Calculated properties

According to ωB97M-V/SMD//B3LYP-D4 with no outer waters, the aqueous [MoO(OH)5]²⁻ ion (distorted octahedral, S = 1/2) has an intrinsic atomic orbital (IAO) charge of the Mo atom of 1.79 e, an IAO group charge averaged over the hydroxide ligands of -0.62 e, a partial charge of the oxo oxygen in the intrinsic atomic orbital basis of -0.71 e, a q_IAO(most positive H) of 0.376 e and a spin population on Mo of 0.97.